When Sn at the Sb position (site 4 of 7) in In5Al3PSb7 (space group Pm) (1 of 14 replaced) is calculated with PBEsol, the substitutional energy is 0.76 eV.
We ran r2SCAN+SOC on Sn at the Au position in L12-ordered Au3Cu (1 of 24 replaced) (remark: doubtful: it includes the strain energy of another functional's geometry) and found that its substitutional energy is 0.22 eV.
We ran PET-OMat-S (machine-learned potential) on Co at the Pt position in Pt2PdAl (space group P4/mbm) (1 of 16 replaced) and found that its substitutional energy is 0.79 eV.
When N at the O position (site 2 of 3) in Y4S3O4 (space group Amm2) (1 of 12 replaced) is calculated with PBEsol, the substitutional energy is 5.63 eV.
When H at the O position (site 4 of 4) in NaFeSO4F (space group P-1) (1 of 16 replaced) is calculated with mBEEF (remark: doubtful: it includes the strain energy of another functional's geometry), the substitutional energy is 4.40 eV.
We ran SevenNet-l3i5 (machine-learned potential) on Ge at the Si position (6-fold site) in Fe3Al2Si3 (space group P-1) (1 of 12 replaced) and found that its substitutional energy is 0.57 eV.
When Ba at the Sr position in Sr4SbAs (space group P4/mmm) (1 of 16 replaced) is calculated with PET-OMAD-S (machine-learned potential), the substitutional energy is 0.11 eV.
We ran LDA on Pb at the Ge position (next to 1 Al and 3 Ge) in AlGeP (space group P3m1) (1 of 8 replaced) (remark: doubtful: it includes the strain energy of another functional's geometry) and found that its substitutional energy is 1.23 eV.
We ran r2SCAN+rVV10 on Rb at the Ba position in BaLa2O4 (space group Fd-3m) (1 of 4 replaced) and found that its substitutional energy is 4.80 eV.
We ran SevenNet-l3i5 (machine-learned potential) on As at the Se position (site 1 of 3) in La3AgSiSe7 (space group P63) (1 of 28 replaced) and found that its substitutional energy is 1.52 eV.
When Al at the B position in MnB2 (space group P6/mmm) (1 of 16 replaced) is calculated with optB86b-vdW (remark: doubtful: it includes the strain energy of another functional's geometry), the substitutional energy is 3.37 eV.
We ran PBEsol on Mg at the Sn position in Mn3GeSn2 (space group P6/mmm) (1 of 12 replaced) and found that its substitutional energy is 0.91 eV.